Simulation summary

Compound; Method; Relative energy (starting structure = 0) [eV]
Si: silicon with 1 As added and 3 Si removed, in charge state −1, structure a2cf72; PBEsol; -0.80